compound; space group; method; remark; result
Ca8N4Se; F-43m, cubic; r²SCAN; -; "elastic tensor component C11 59.6 GPa; elastic tensor component C12 49.5 GPa; elastic tensor component C44 23.1 GPa"
In8PdNa2; P4/mmm, tetragonal; r²SCAN; -; "first-neighbor distance r(Pd–In) 2.79 Å; In–In nearest-neighbor distance 3.07 Å; first-neighbor distance r(Na–In) 3.24 Å"
NbCu2AgSe4; P-42m, tetragonal; r²SCAN+rVV10; -; "convex hull distance ΔE_hull 0.0 meV/atom; E_coh 4.17 eV atom⁻¹; density 5.55 g/cm^3"
AgLi2PS4; Pmn21, orthorhombic; r²SCAN shifted to the HSE06 gap; -; "optical absorption edge at 1 μm⁻¹ (direct transitions only) 3.81 eV; computed absorption onset energy minus bandgap 0.15 eV; optical absorption edge at 10 μm⁻¹ (direct transitions only) 4.04 eV; α at 589 nm (direct transitions only) 0.00 per μm; ideal solar conversion efficiency of a 0.5 micron thick PV cell without phonon-assisted absorption 0.2 %"
Zn4Pd5Nb; P4/mmm, tetragonal; r²SCAN; metallic, and in good metals electrons carry most of the heat; "B/G 2.61; longitudinal sound velocity 5.00 km s⁻¹; transverse wave speed cT 2.52 km s⁻¹; average elastic wave velocity vm 2.83 km s⁻¹; characteristic Debye temperature Θ 346 K; minimal lattice thermal conductivity (k_min) 0.95 W m⁻¹ K⁻¹"
SnCuDy3S7; P63, hexagonal; r²SCAN; -; "me* in the ab plane 1.5 m₀; me* along c 0.37 m₀"
MnCoCuGe2; Pmma; r²SCAN; -; formation energy per atom -0.09 eV atom⁻¹
PdNaPSe4; I4/mcm, tetragonal; r²SCAN+rVV10 shifted to the HSE06 gap; -; "n⊥c (λ = 589 nm) 2.56; refractive index n in the crystallographic c direction at λ = 589 nm 3.47"